First-principles data

B on Al's site next to interstitial N in wurtzite AlN in P63mc (charge -1) was studied in DFT (r2SCAN) (remark: such values missed their lab check, which had only other elements), where its initial-state ΔBE(Al 2p) vs. defect-free crystal (single atom at r = 2.3 Å from defect center) equals -0.45 eV, its initial-state chemical shift of the Al 2p binding energy with respect to the defect-free host, averaged over 2 atoms located 2.7 Å from the center of the defect equals -0.59 eV, its initial-state chemical shift of the Al 2p binding energy with respect to the defect-free host, averaged over 2 atoms located 3.1 Å from the center of the defect equals -0.69 eV, its initial-state ΔBE(Al 2p) vs. defect-free crystal (single atom at r = 3.2 Å from defect center) equals -0.72 eV and its initial-state chemical shift of the Al 2p binding energy with respect to the defect-free host, averaged over 2 atoms located 3.6 Å from the center of the defect equals -0.45 eV.
As on Al's site in α-Al2O3 in R-3c (charge +2) was studied in DFT (r2SCAN) (remark: such values missed their lab check, which had only other elements), where its initial-state ΔBE(Al 2p) vs. defect-free crystal (single atom at r = 2.7 Å from defect center) equals 1.10 eV, its initial-state chemical shift of the Al 2p binding energy with respect to the defect-free host, averaged over 3 atoms located 2.9 Å from the center of the defect equals 0.91 eV and its initial-state chemical shift of the Al 2p binding energy with respect to the defect-free host, averaged over 2 atoms located 3.3 Å from the center of the defect equals 0.81 eV.